First-principles data

compound  space group  system  theory  result
YLuScAlO6  R3  -  r2SCAN0  calculated band gap 7.4 eV
Ta5MoC3N3  Imm2, no. 44  -  DFT-PBEsol  volume 11 Å³/atom
VWO5  I4mm, no. 107  -  DFT-PBE  volume 17 Å³/atom
GaAlP2  Pmn21, no. 31  -  GFN1-xTB (tight binding)  volume 22 Å³/atom
Pb4SSe3  Pmm2, no. 25  -  r2SCAN+rVV10  lattice constant a 4.309 Å; lattice constant b 12.22 Å; lattice constant c 4.319 Å; density 8.015 g/cm³; mean distance to the nearest neighbour 3.002 Å
NaMgCoF6  C2, no. 5  -  PBE+U  formation energy -2.9 eV/atom
Pb2RuSnO6  P4/mmm, no. 123  -  DFT-PBEsol  density of states within about 0.2 eV of the Fermi level 0.354 states/eV per atom; spin polarisation near the Fermi level 11.17 %; largest spin moment on one atom 0.781 μB
PtPdSi2  Pmn21, no. 31  -  DFT-PBE  volume 15 Å³/atom
CuAu-ordered AlGaAs2  P-4m2, no. 115  -  r2SCAN0  calculated smallest direct gap 2.802 eV
Nb2S3Se  -  two-dimensional crystal  r2SCAN+rVV10  work function 6.1 eV
Co2HfPt2  I4/mmm, no. 139  -  DFT-PBEsol  magnetic moment 0.6 μB/atom
cubic double perovskite BYNO  -  -  DFT-r2SCAN  lowest optical phonon at the zone centre (negative if imaginary) -78.39 cm⁻¹; mean electronic relative permittivity 4.429; long-wavelength refractive index (mean over directions) 2.104; birefringence (extraordinary less ordinary index) 0.000
BaAl2TiO6  R32, no. 155  -  DFT-PBE  calculated band gap 1.6 eV
WS2 (tungsten disulfide)  -  two-dimensional crystal, in the WSe2 lattice  LAK  lowest optical phonon at the zone centre (negative if imaginary) 277.5 cm⁻¹
Pb2SnTiO6  Pmm2, no. 25  -  DFT-PBEsol  density 8.547 g/cm³; mean distance to the nearest neighbour 2.048 Å; lattice constant a 3.998 Å; lattice constant b 7.935 Å; lattice constant c 4.146 Å; mean distance from the Sn site to its 6 nearest neighbours 2.053 Å
Co2ZrSi6  P-3m1  +1% biaxial strain in the (11-20) plane  TPSS  density of states within about 0.2 eV of the Fermi level 0.297 states/eV per atom